Relaxed structures from a DFT study of these cases:
- the reaction Y(CH3COO)2* + CH3COOH(g) → Y(CH3COO)3* + H* (on O) at a top Y atom (originally bonded to 5 O) on bare bixbyite Y2O3(111)
- the reaction Y(CH3COO)3* + 3 H* (on O) → Y vacancy holding 3 H + Y(CH3COO)3(g) at a top Y atom (originally bonded to 5 O) on bare bixbyite Y2O3(111)
- the reaction Y* + 3 CH3COOH(g) → Y vacancy holding 3 H + Y(CH3COO)3(g) at a top Y atom (originally bonded to 5 O) on bare bixbyite Y2O3(111)
- the etch reaction 1/2 Y2O3(s) + 3 CH3COOH(g) → Y(CH3COO)3(g) + 1.5 H2O(g) of bulk Y2O3 (Ia-3)
- a top Y atom (originally bonded to 5 O) carrying 2 CH3COO (the surface has 2 H on its O atoms) on bare bixbyite Y2O3(111)
- a top Y atom (originally bonded to 5 O) carrying 3 CH3COO (the surface has 3 H on its O atoms) on bare bixbyite Y2O3(111)

They can include metastable forms and reference structures, such as a clean host or a free molecule. Learned potentials proposed many of the starting structures, and made any amorphous part.

A slab (6 C, 12 H, 78 O and 48 Y atoms), relaxed in r2SCAN+rVV10 with the first 40 atoms held:
144
Lattice="14.9658 0 0 -7.4829 12.9608 0 0 0 27.5" pbc="T T F"
O -0.028 6.558 6
O -1.793 9.699 6
O 1.81 9.658 6
O 3.585 6.307 6.317
O -3.818 6.697 6.316
O 0.222 12.912 6.317
O 9.199 3.11 6.449
O 7.665 6.412 6.45
O 10.955 0.029 6.457
O 5.573 3.434 6.451
O 2.027 3.454 6.459
O 9.457 9.473 6.458
Y -0.003 8.639 6.75
Y 7.278 2.026 6.811
Y 9.565 5.29 6.811
Y 5.596 5.64 6.811
Y -1.866 5.791 6.893
Y 3.394 8.45 6.894
Y -1.538 11.675 6.894
Y 11.103 2.109 7.04
Y 3.754 2.286 7.041
Y 1.62 5.534 7.039
Y 7.582 8.562 7.041
Y -3.504 8.785 7.039
Y 1.873 11.597 7.039
Y 0.318 2.337 7.259
Y -5.621 11.512 7.259
Y 5.294 12.068 7.259
O 1.976 0.774 7.368
O 13.301 1.325 7.368
O 7.161 10.857 7.368
O 5.379 0.816 7.641
O 11.563 4.25 7.64
O 5.496 7.889 7.642
O -0.355 4.382 7.806
O 3.86 10.463 7.805
O -3.515 11.071 7.805
O -1.696 7.598 8.076
O 1.743 7.694 8.076
O -0.058 10.624 8.076
O 7.561 2.284 8.981
O 5.658 5.267 8.982
O 9.215 5.386 8.98
O 10.996 1.908 9.215
O 3.622 2.489 9.212
O 7.829 8.574 9.203
O -4.051 8.66 9.348
O 1.984 5.128 9.372
O -5.802 11.664 9.436
O 2.043 12.144 9.368
O 5.512 12.148 9.438
O 0.273 2.097 9.454
Y 2.141 0.892 9.815
Y 5.609 1.338 9.829
Y 11.015 4.176 9.804
Y 5.856 7.437 9.825
Y 7.176 10.656 9.818
Y 13.099 1.383 9.861
Y -0.005 4.322 9.998
Y 7.453 4.324 10.013
Y -3.749 10.788 9.994
Y 3.73 10.768 9.996
Y 3.937 4.475 10.24
Y 1.789 7.279 10.202
Y 9.383 7.294 10.247
Y -2.156 7.758 10.192
Y 0.299 10.952 10.22
Y 9.114 1.19 10.263
O -0.315 6.512 10.608
O 1.965 9.475 10.639
O -1.709 9.947 10.591
O -2.01 3.494 10.686
O 5.467 9.445 10.662
O -3.448 12.942 10.669
O 11.341 6.17 10.828
O 3.89 6.75 10.775
O 7.177 0.083 10.853
O 7.453 6.375 11.017
O 5.732 3.24 11.051
O 9.282 3.361 11.081
O 7.557 10.989 11.945
O 13.091 0.953 12.031
O 1.759 1.105 11.985
H 9.295 4.802 11.973
O 0.329 4.23 12.245
O -3.992 10.555 12.228
O 3.703 11.126 12.159
O 3.367 4.312 12.45
O 9.579 7.867 12.417
O 9.532 0.846 12.454
O 0.25 10.745 12.609
O 1.589 7.378 12.695
O -1.972 7.876 12.695
Y -0.343 6.315 12.775
Y -1.862 10.102 12.769
Y -1.592 3.093 12.927
O 9.352 5.11 12.903
Y 3.754 6.576 12.939
Y 2.192 9.657 12.883
Y -4.014 12.729 12.911
Y 5.619 9.963 12.954
Y 7.409 0.046 13.126
O 5.704 5.689 13.104
Y -3.722 6.461 13.084
Y 1.794 2.88 13.173
Y 9.006 9.921 13.167
Y 5.447 3.532 13.269
Y 7.638 6.662 13.288
Y 4.008 12.937 13.283
Y 7.449 12.942 13.266
Y 9.281 2.893 13.376
O 7.246 2.259 13.505
O -2.057 5.132 13.538
O 4.007 8.61 13.541
O -2.029 12.162 13.567
O 7.249 8.725 13.74
O 3.801 1.929 14.006
O -0.008 2.074 14.038
O -5.704 11.93 14.027
O 5.727 11.874 14.05
O 11.461 2.215 14.069
O 2.504 11.388 14.632
H 4.077 1.696 14.9
H 11.434 2.678 14.917
O 10.347 6.209 15.19
O 7.363 5.497 15.307
O 0.845 12.716 15.282
O 9.931 4.012 15.38
O 5.578 4.162 15.515
C 1.742 11.884 15.535
C 10.05 5.172 15.86
C 6.382 5.031 15.955
H 1.686 10.375 17.03
C 1.962 11.43 16.952
H 3.022 11.493 17.196
C 9.878 5.354 17.344
C 6.178 5.532 17.364
H 6.44 6.587 17.435
H 9.258 6.229 17.533
H 1.365 12.011 17.649
H 5.155 5.362 17.695
H 9.444 4.468 17.801
H 10.858 5.544 17.788
H 6.847 4.979 18.026

A slab (6 C, 12 H, 78 O and 48 Y atoms), relaxed in r2SCAN+rVV10 with the first 40 atoms held:
144
Lattice="14.9658 0 0 -7.4829 12.9608 0 0 0 27.5" pbc="T T F"
O -0.028 6.558 6
O -1.793 9.699 6
O 1.81 9.658 6
O 3.585 6.307 6.317
O -3.818 6.697 6.316
O 0.222 12.912 6.317
O 9.199 3.11 6.449
O 7.665 6.412 6.45
O 10.955 0.029 6.457
O 5.573 3.434 6.451
O 2.027 3.454 6.459
O 9.457 9.473 6.458
Y -0.003 8.639 6.75
Y 7.278 2.026 6.811
Y 9.565 5.29 6.811
Y 5.596 5.64 6.811
Y -1.866 5.791 6.893
Y 3.394 8.45 6.894
Y -1.538 11.675 6.894
Y 11.103 2.109 7.04
Y 3.754 2.286 7.041
Y 1.62 5.534 7.039
Y 7.582 8.562 7.041
Y -3.504 8.785 7.039
Y 1.873 11.597 7.039
Y 0.318 2.337 7.259
Y -5.621 11.512 7.259
Y 5.294 12.068 7.259
O 1.976 0.774 7.368
O 13.301 1.325 7.368
O 7.161 10.857 7.368
O 5.379 0.816 7.641
O 11.563 4.25 7.64
O 5.496 7.889 7.642
O -0.355 4.382 7.806
O 3.86 10.463 7.805
O -3.515 11.071 7.805
O -1.696 7.598 8.076
O 1.743 7.694 8.076
O -0.058 10.624 8.076
O 7.561 2.284 8.981
O 5.658 5.268 8.982
O 9.216 5.386 8.98
O 10.996 1.907 9.216
O 3.621 2.488 9.212
O 7.828 8.574 9.204
O -4.052 8.659 9.349
O 1.984 5.128 9.372
O -5.802 11.664 9.435
O 2.042 12.143 9.368
O 5.512 12.148 9.438
O 0.273 2.097 9.454
Y 2.142 0.892 9.815
Y 5.609 1.338 9.829
Y 11.014 4.176 9.805
Y 5.856 7.437 9.826
Y 7.176 10.657 9.818
Y 13.1 1.383 9.861
Y -0.005 4.322 9.997
Y 7.454 4.324 10.014
Y -3.749 10.788 9.994
Y 3.73 10.767 9.995
Y 3.938 4.476 10.24
Y 1.789 7.279 10.202
Y 9.382 7.294 10.25
Y -2.157 7.757 10.192
Y 0.299 10.951 10.219
Y 9.114 1.188 10.261
O -0.315 6.513 10.608
O 1.965 9.474 10.639
O -1.71 9.945 10.591
O -2.01 3.494 10.686
O 5.467 9.446 10.662
O -3.448 12.942 10.669
O 11.339 6.169 10.83
O 3.891 6.75 10.776
O 7.176 0.083 10.852
O 5.731 3.24 11.049
O 7.453 6.375 11.019
O 9.283 3.361 11.081
O 7.557 10.991 11.944
O 13.093 0.954 12.03
O 1.76 1.105 11.985
H 9.288 4.811 11.978
O 0.33 4.23 12.244
O -3.991 10.555 12.227
O 3.703 11.125 12.159
O 3.368 4.313 12.45
O 9.581 7.867 12.422
O 9.534 0.844 12.451
O 0.249 10.744 12.607
O 1.589 7.378 12.698
O -1.973 7.876 12.697
Y -0.343 6.315 12.775
Y -1.863 10.101 12.768
Y -1.59 3.093 12.926
O 9.348 5.111 12.909
Y 3.754 6.576 12.94
Y 2.191 9.657 12.883
Y -4.013 12.729 12.91
Y 5.618 9.965 12.954
Y 7.41 0.044 13.127
O 5.705 5.687 13.109
Y -3.723 6.46 13.087
Y 1.795 2.881 13.171
Y 9.006 9.921 13.166
Y 5.446 3.53 13.267
Y 7.634 6.663 13.295
Y 4.009 12.938 13.279
Y 7.45 12.942 13.266
Y 9.282 2.891 13.373
O 7.247 2.258 13.498
O -2.057 5.131 13.538
O 4.008 8.61 13.54
O -2.028 12.162 13.569
O 7.249 8.727 13.737
O 3.801 1.928 14.005
O -0.007 2.075 14.038
O -5.703 11.93 14.027
O 5.727 11.876 14.05
O 11.461 2.214 14.069
O 2.508 11.389 14.631
H 4.079 1.696 14.899
H 11.434 2.671 14.92
O 10.357 6.195 15.197
O 7.357 5.523 15.329
O 0.864 12.737 15.28
O 9.919 4.001 15.384
O 5.602 4.145 15.512
C 1.78 11.927 15.537
C 10.06 5.158 15.867
C 6.403 5.005 15.974
C 2.071 11.554 16.965
H 1.817 10.501 17.112
H 3.141 11.643 17.156
C 9.907 5.337 17.354
C 6.225 5.425 17.414
H 9.252 6.184 17.549
H 6.481 6.475 17.543
H 1.499 12.165 17.657
H 9.517 4.437 17.822
H 5.21 5.226 17.754
H 10.885 5.574 17.78
H 6.911 4.837 18.028

A slab (6 C, 12 H, 78 O and 48 Y atoms), relaxed in r2SCAN+rVV10 with the first 40 atoms held:
144
Lattice="14.9658 0 0 -7.4829 12.9608 0 0 0 27.5" pbc="T T F"
O -0.028 6.558 6
O -1.793 9.699 6
O 1.81 9.658 6
O 3.585 6.307 6.317
O -3.818 6.697 6.316
O 0.222 12.912 6.317
O 9.199 3.11 6.449
O 7.665 6.412 6.45
O 10.955 0.029 6.457
O 5.573 3.434 6.451
O 2.027 3.454 6.459
O 9.457 9.473 6.458
Y -0.003 8.639 6.75
Y 7.278 2.026 6.811
Y 9.565 5.29 6.811
Y 5.596 5.64 6.811
Y -1.866 5.791 6.893
Y 3.394 8.45 6.894
Y -1.538 11.675 6.894
Y 11.103 2.109 7.04
Y 3.754 2.286 7.041
Y 1.62 5.534 7.039
Y 7.582 8.562 7.041
Y -3.504 8.785 7.039
Y 1.873 11.597 7.039
Y 0.318 2.337 7.259
Y -5.621 11.512 7.259
Y 5.294 12.068 7.259
O 1.976 0.774 7.368
O 13.301 1.325 7.368
O 7.161 10.857 7.368
O 5.379 0.816 7.641
O 11.563 4.25 7.64
O 5.496 7.889 7.642
O -0.355 4.382 7.806
O 3.86 10.463 7.805
O -3.515 11.071 7.805
O -1.696 7.598 8.076
O 1.743 7.694 8.076
O -0.058 10.624 8.076
O 7.544 2.279 8.984
O 5.657 5.275 8.979
O 9.21 5.401 8.978
O 11 1.914 9.213
O 3.636 2.485 9.223
O 7.82 8.566 9.215
O 0.282 2.103 9.442
O 2.002 5.127 9.359
O -4.056 8.659 9.354
O -5.808 11.652 9.436
O 2.045 12.144 9.366
O 5.511 12.148 9.443
Y 2.139 0.873 9.83
Y 5.593 1.318 9.835
Y 13.114 1.393 9.844
Y 11.018 4.179 9.806
Y 5.853 7.448 9.822
Y 7.177 10.655 9.835
Y 0.001 4.319 9.995
Y 7.461 4.327 9.982
Y -3.757 10.793 10.018
Y 3.734 10.782 10.003
Y 3.941 4.481 10.237
Y 1.804 7.254 10.191
Y -2.143 7.764 10.186
Y 0.302 10.948 10.201
Y 9.124 1.206 10.262
Y 9.39 7.295 10.256
O -0.301 6.512 10.592
O 1.973 9.457 10.611
O -1.704 9.957 10.582
O -2.006 3.498 10.672
O 5.449 9.451 10.681
O -3.44 12.938 10.682
O 11.362 6.177 10.804
O 3.922 6.758 10.791
O 7.204 0.071 10.888
O 5.754 3.246 11.082
O 9.248 3.38 11.066
O 7.415 6.349 11.065
H 9.391 4.679 11.947
O 1.668 1.015 11.95
O 13.119 0.957 12.002
O 7.548 10.946 11.967
H 6.928 2.384 12.109
O 0.327 4.228 12.221
O -3.976 10.531 12.244
O 3.635 11.124 12.201
O 9.577 0.923 12.411
O 3.334 4.404 12.42
O 9.586 7.84 12.412
O 0.28 10.702 12.592
O 1.597 7.374 12.671
O -1.944 7.867 12.672
Y -0.325 6.293 12.764
Y 2.167 9.583 12.819
Y -1.876 10.093 12.761
Y -1.557 3.096 12.916
O 9.476 5.073 12.855
O 7.13 2.191 13.049
Y 3.766 6.6 12.965
Y 5.621 9.943 12.987
Y -3.955 12.815 13.004
Y 1.837 2.816 13.138
Y -3.693 6.467 13.06
Y 0.071 12.867 13.139
Y 11.526 0.031 13.205
Y 9.023 9.9 13.174
Y 7.655 6.558 13.271
Y 7.482 12.924 13.273
Y 5.229 3.49 13.352
O 5.649 5.707 13.418
Y 9.266 2.932 13.522
O -2.036 5.134 13.56
O 3.969 8.646 13.601
O -1.922 12.13 13.586
O 3.753 1.942 13.717
O 7.253 8.638 13.72
O -0.002 2.057 14.026
O 11.462 2.232 14.041
O -5.689 11.906 14.035
O 5.697 11.871 14.043
O 7.702 4.437 14.748
O 2.034 12.158 14.711
H 11.507 2.704 14.886
O 8.582 1.155 15.125
O 10.36 6.298 15.188
C 9.4 0.236 15.437
O 10.319 4.072 15.475
O 5.83 3.604 15.615
C 6.939 4.16 15.743
C 10.506 5.243 15.888
H 3.761 12.919 16.498
C 10.25 0.378 16.665
H 10.308 1.419 16.974
C 7.432 4.526 17.115
H 7.786 5.558 17.122
H 8.291 3.892 17.347
C 10.967 5.439 17.311
H -2.945 5.727 17.289
H 2.304 12.757 17.467
H 10.418 6.257 17.776
H 6.656 4.383 17.862
H 10.864 4.527 17.894

A slab (6 C, 12 H, 78 O and 48 Y atoms), relaxed in r2SCAN+rVV10 with the first 40 atoms held:
144
Lattice="14.9658 0 0 -7.4829 12.9608 0 0 0 27.5" pbc="T T F"
O -0.028 6.558 6
O -1.793 9.699 6
O 1.81 9.658 6
O 3.585 6.307 6.317
O -3.818 6.697 6.316
O 0.222 12.912 6.317
O 9.199 3.11 6.449
O 7.665 6.412 6.45
O 10.955 0.029 6.457
O 5.573 3.434 6.451
O 2.027 3.454 6.459
O 9.457 9.473 6.458
Y -0.003 8.639 6.75
Y 7.278 2.026 6.811
Y 9.565 5.29 6.811
Y 5.596 5.64 6.811
Y -1.866 5.791 6.893
Y 3.394 8.45 6.894
Y -1.538 11.675 6.894
Y 11.103 2.109 7.04
Y 3.754 2.286 7.041
Y 1.62 5.534 7.039
Y 7.582 8.562 7.041
Y -3.504 8.785 7.039
Y 1.873 11.597 7.039
Y 0.318 2.337 7.259
Y -5.621 11.512 7.259
Y 5.294 12.068 7.259
O 1.976 0.774 7.368
O 13.301 1.325 7.368
O 7.161 10.857 7.368
O 5.379 0.816 7.641
O 11.563 4.25 7.64
O 5.496 7.889 7.642
O -0.355 4.382 7.806
O 3.86 10.463 7.805
O -3.515 11.071 7.805
O -1.696 7.598 8.076
O 1.743 7.694 8.076
O -0.058 10.624 8.076
O 7.592 2.273 9.033
O 5.715 5.263 8.999
O 9.209 5.398 9.04
O 11.007 1.889 9.201
O 3.615 2.464 9.194
O 7.807 8.585 9.209
O 2.014 5.127 9.314
O 0.269 2.085 9.435
O -4.043 8.645 9.373
O -5.811 11.668 9.448
O 2.026 12.142 9.368
O 5.523 12.151 9.46
Y 5.588 1.311 9.814
Y 13.112 1.404 9.831
Y 11.045 4.218 9.82
Y 5.78 7.445 9.801
Y 2.13 0.898 9.864
Y 7.207 10.642 9.867
Y 0.028 4.319 9.976
Y -3.74 10.795 10.004
Y 3.725 10.81 9.985
Y 9.128 1.18 10.23
Y 3.951 4.474 10.163
Y 1.829 7.236 10.19
Y 9.367 7.31 10.246
Y -2.083 7.737 10.214
Y 0.259 10.898 10.194
Y 7.496 4.302 10.273
O -0.258 6.459 10.598
O 1.969 9.488 10.566
O -1.992 3.51 10.654
O 5.417 9.482 10.683
O -1.721 9.939 10.65
O -3.447 12.951 10.693
O 7.18 0.029 10.875
O 11.334 6.222 10.921
O 3.919 6.723 10.851
O 5.682 3.151 11.026
O 7.316 6.457 11.036
O 9.486 3.308 11.099
O 13.062 1.003 12.028
O 1.685 1.089 12.011
O 7.585 10.777 12.046
O 0.331 4.159 12.166
O -4.058 10.534 12.167
O 3.612 11.157 12.237
O 3.442 4.334 12.292
O 9.402 0.869 12.546
O 1.605 7.441 12.504
O 9.385 7.671 12.459
O -1.776 7.81 12.571
O 7.555 4.244 12.679
O 0.258 10.635 12.727
Y 2.164 9.515 12.753
Y -1.52 3.156 12.874
Y -0.173 6.206 12.852
Y -2.042 9.996 12.891
Y 5.562 9.987 12.91
Y -3.993 12.903 12.979
Y 3.57 6.451 13.127
Y -3.58 6.711 13.113
Y -0.067 12.734 13.063
Y 11.53 0.06 13.236
Y 9.154 2.965 13.216
Y 5.371 3.534 13.16
Y 7.521 6.381 13.151
Y 1.888 2.998 13.306
Y 9.211 9.86 13.304
Y -7.442 12.951 13.26
O -2.061 5.191 13.588
O 3.987 8.601 13.576
O -2.033 12.093 13.557
O 3.851 2.005 13.78
O 5.519 5.689 13.795
O 11.43 2.494 14.049
O 5.703 11.876 13.986
O -0.033 2.068 14.051
O 7.192 8.599 14.069
O -5.676 11.92 14.053
O 7.062 2.004 14.153
O 9.672 5.431 14.301
O 1.745 5.281 14.35
O -3.736 8.814 14.372
H 6.718 8.537 14.906
C 7.087 1.37 15.303
C 11.519 2.002 15.266
H 1.659 5.35 15.305
H -3.6 8.902 15.319
O 7.733 0.321 15.418
O 11.108 0.856 15.492
C 9.566 4.857 15.458
O 9.195 3.676 15.562
H 12.23 3.873 16.023
H 5.212 1.885 16.072
H 13.258 2.469 16.317
C 12.219 2.819 16.299
C 6.257 1.947 16.398
H 6.509 3.001 16.533
H 10.927 6.048 16.576
C 9.901 5.681 16.667
H 9.252 6.559 16.7
H 6.398 1.4 17.326
H 11.777 2.65 17.278
H 9.793 5.101 17.579

A slab (6 C, 12 H, 78 O and 48 Y atoms), relaxed in r2SCAN+rVV10 with the first 40 atoms held:
144
Lattice="14.9658 0 0 -7.4829 12.9608 0 0 0 27.5" pbc="T T F"
O -0.028 6.558 6
O -1.793 9.699 6
O 1.81 9.658 6
O 3.585 6.307 6.317
O -3.818 6.697 6.316
O 0.222 12.912 6.317
O 9.199 3.11 6.449
O 7.665 6.412 6.45
O 10.955 0.029 6.457
O 5.573 3.434 6.451
O 2.027 3.454 6.459
O 9.457 9.473 6.458
Y -0.003 8.639 6.75
Y 7.278 2.026 6.811
Y 9.565 5.29 6.811
Y 5.596 5.64 6.811
Y -1.866 5.791 6.893
Y 3.394 8.45 6.894
Y -1.538 11.675 6.894
Y 11.103 2.109 7.04
Y 3.754 2.286 7.041
Y 1.62 5.534 7.039
Y 7.582 8.562 7.041
Y -3.504 8.785 7.039
Y 1.873 11.597 7.039
Y 0.318 2.337 7.259
Y -5.621 11.512 7.259
Y 5.294 12.068 7.259
O 1.976 0.774 7.368
O 13.301 1.325 7.368
O 7.161 10.857 7.368
O 5.379 0.816 7.641
O 11.563 4.25 7.64
O 5.496 7.889 7.642
O -0.355 4.382 7.806
O 3.86 10.463 7.805
O -3.515 11.071 7.805
O -1.696 7.598 8.076
O 1.743 7.694 8.076
O -0.058 10.624 8.076
O 7.584 2.278 9.041
O 5.703 5.261 9.015
O 9.203 5.385 9.034
O 10.999 1.897 9.21
O 3.618 2.466 9.199
O 7.809 8.588 9.208
O 2.025 5.123 9.322
O 0.267 2.083 9.435
O -4.033 8.642 9.353
O -5.812 11.669 9.441
O 2.025 12.148 9.374
O 5.516 12.155 9.457
Y 5.587 1.297 9.811
Y 13.108 1.401 9.836
Y 11.041 4.21 9.819
Y 5.788 7.464 9.809
Y 2.127 0.892 9.862
Y 7.197 10.655 9.876
Y 0.025 4.314 9.971
Y -3.748 10.79 10.007
Y 3.733 10.813 10.005
Y 9.12 1.184 10.244
Y 3.957 4.468 10.174
Y 1.822 7.241 10.176
Y 9.391 7.301 10.198
Y -2.073 7.74 10.205
Y 0.257 10.897 10.194
Y 7.484 4.315 10.302
O -0.25 6.456 10.588
O 1.967 9.484 10.562
O -1.725 9.941 10.648
O -1.989 3.508 10.656
O 5.42 9.476 10.706
O -3.452 12.945 10.688
O 7.175 0.025 10.875
O 11.369 6.207 10.888
O 3.914 6.717 10.874
O 7.329 6.475 11.035
O 5.681 3.122 11.055
O 9.45 3.341 11.118
O 13.051 1.007 12.033
O 1.691 1.097 12.012
O 7.576 10.888 12.017
O 0.355 4.151 12.156
O -4.074 10.529 12.163
O 3.568 11.172 12.241
O 3.519 4.357 12.347
O 9.48 7.639 12.394
O 1.594 7.444 12.49
O 9.372 0.901 12.557
O -1.755 7.806 12.56
O 7.478 4.306 12.745
O 0.246 10.629 12.724
Y -0.177 6.197 12.841
Y 2.163 9.542 12.751
Y -1.518 3.145 12.874
Y -2.068 9.99 12.891
Y 5.638 9.908 12.998
Y -4.017 12.855 12.972
Y 3.472 6.486 13.092
Y 7.665 6.574 13.135
Y -3.544 6.7 13.095
Y -0.071 12.724 13.062
Y 11.524 0.049 13.245
Y 9.105 3.004 13.228
Y 5.363 3.45 13.175
Y 1.879 2.972 13.303
Y 9.128 9.831 13.3
Y -7.458 12.928 13.258
O -2.035 5.181 13.587
O 3.946 8.563 13.588
O -2.042 12.087 13.554
O 3.857 1.977 13.778
O 7.241 8.597 13.788
O 11.407 2.52 14.036
O 5.693 11.872 13.997
O -0.021 2.079 14.051
O 5.482 5.704 14.108
O -5.695 11.903 14.057
O 7.048 1.986 14.189
O 1.732 5.3 14.342
O 9.688 5.461 14.286
O -3.74 8.781 14.356
H 5.452 6.104 14.984
C 7.086 1.335 15.33
C 11.488 2.033 15.254
H 1.617 5.377 15.293
H -3.617 8.872 15.304
O 7.727 0.283 15.426
O 11.078 0.889 15.486
C 9.536 4.915 15.453
O 9.169 3.734 15.57
H 12.175 3.912 16.018
H 5.223 1.847 16.135
H 13.226 2.525 16.299
C 12.182 2.857 16.288
C 6.273 1.903 16.444
H 6.534 2.954 16.588
H 10.854 6.098 16.624
H 9.199 6.677 16.606
C 9.811 5.774 16.652
H 11.748 2.676 17.269
H 6.425 1.345 17.363
H 9.619 5.232 17.573

A molecule (6 C, 9 H, 6 O and 1 Y atoms), relaxed in r2SCAN+rVV10:
22
pbc="F F F"
Y 0.002 -0.005 -0.014
O 1.876 -1.134 -0.664
C 2.229 -0.17 -1.421
C 3.5 -0.275 -2.199
O 1.507 0.874 -1.5
H 3.6 0.552 -2.896
H 3.529 -1.23 -2.721
H 4.337 -0.269 -1.498
O -1.615 -1.303 -0.973
C -2.34 -0.281 -1.201
C -3.676 -0.453 -1.849
O -1.935 0.876 -0.861
H -3.609 -1.186 -2.651
H -4.367 -0.852 -1.103
H -4.057 0.497 -2.213
O -0.156 -0.685 2.159
C 0.121 0.488 2.577
C 0.18 0.75 4.047
O 0.336 1.425 1.743
H 0.827 0.012 4.521
H -0.819 0.613 4.466
H 0.529 1.758 4.25
